{"compound": "Mn2PBr", "space_group": "#156", "method": "r2SCAN", "remark": "doubtful: it includes the strain energy of another functional's geometry", "energy of formation [eV/atom]": -0.51}
{"compound": "Ge3Si3N8", "space_group": "P-6", "system": "+2% biaxial strain in the (0001) plane", "method": "PBE", "lattice constant a [Å]": 8.049, "lattice constant c [Å]": 2.995, "density [g/cm³]": 4.094, "mean distance to the nearest neighbour [Å]": 1.794, "shortest distance from N to its first shell of neighbours [Å]": 1.766, "longest distance from N to its first shell of neighbours [Å]": 1.900}
{"compound": "SnSiGe2", "space_group": "I-42d", "system": "+2% uniaxial strain along [001]", "method": "GFN1-xTB (tight binding)", "energy relative to the unstrained cell [meV/atom]": 2.030, "uniaxial stress, positive in tension [GPa]": 1.318}
{"compound": "Sc2InGaO6", "space_group": "#146", "method": "LDA", "calculated smallest direct gap [eV]": 3.316}